Simulation summary

Within LAK on r2SCAN geometries, a Ga atom (bonded to 4 O; 3.14 Å from the defect) at interstitial H (charge -1; as a hydroxyl; nearest metals In at 2.6 Å, Zn at 2.7 Å, In at 2.7 Å, Ga at 3.0 Å and Ga at 3.1 Å) in low-density a-InGaZnO<sub>4</sub> (ρ = 4.75 g/cm³) (remark: such values missed their lab check; a learned potential made the glass; metals trap two of the electrons, and in HSE06 such forms are almost never as stable as charge +1) is found to have a nuclear quadrupole coupling constant C_Q of ⁷¹Ga of 28.1 MHz.